First-principles data

At the r2SCAN+SOC level, a neutral N vacancy (site 1 of 4) in Al3N2As (P3m1) (48-atom cell, from the pure elements) (remark: doubtful: it includes the strain energy of another functional's geometry) shows an E_f of 3.8 eV.
According to r2SCAN+D3(BJ)-ATM, NaBS2 (R-3c) has a calculated largest energy gap near the Fermi level of 2.767 eV and a calculated HOMO-LUMO energy gap ΔE_HL of 2.767 eV.